Simulation summary

Sn2Si2GeC3 (space group Fmm2)
functional: MACE-MPA-0 (machine-learned potential)
polycrystalline shear modulus in the Voigt-Reuss-Hill approximation: 47.02 GPa
aggregate Young's modulus Y (VRH): 126.7 GPa
highest Gamma-point phonon wavenumber of the calculated cell: 601.4 cm^-1
ΔH_mix relative to SnSiGe2 (P-4m2) and SnSiC2 (P-4m2): 150.1 meV/atom

(100) PtHfSi2 surface (space group Pmn21), thickness t = 8.2 Å
functional: PBE
WF: 4.23 eV

RhRu11 (space group Amm2), neutral vacant Ru site (site 7 of 8), 36-atom simulation cell, Ru-rich chemical potentials
functional: PBEsol
energy of formation: 3.01 eV

(11-20) hexagonal MgB2 surface, thickness t = 4.6 Å
functional: r²SCAN
WF: 4.34 eV

(100) VWO4 surface (space group Cmmm), thickness t = 10.0 Å
functional: PBE
remark: doubtful
maximum local spin moment: 1.941 Bohr magnetons

hcp Li, neutral Li self-interstitial, 48 atoms per supercell
functional: PBE
DOS within ~0.4 eV of EF: 0.443 states/eV per atom

InAlN2 (space group Pmc21), (010) surface, 17.4 Å film
functional: PBE
avg. NN distance rNN: 1.961 angstrom
z_max − z_min of the slab's atomic positions: 15.23 angstrom
shortest interatomic distance: 1.894 angstrom

1T-HfS2 (space group P-3m1), sheet, 1 layer
functional: r²SCAN
electron affinity (EA): 5.11 eV

RhCoRu (space group P3m1)
functional: PBEsol
volume: 12.5 A^3/atom

Cu4LaCaGe4 (space group C2/m), neutral vacant Cu site (site 2 of 2), 30 atoms per supercell
functional: PBE
DOS within ~0.4 eV of EF: 0.359 states/eV per atom

(110) AlFe3 surface (space group Fm-3m), thickness t = 6.0 Å
functional: r²SCAN
magnetization M: 1.89 μB per atom

MgSiO3, film with its surfaces parallel to the (100) planes, slab thickness of about 10 Å, indexed in the ordered cell, Si atoms nearest the surface replaced with Sn
functional: PBE
ionisation energy: 6.49 eV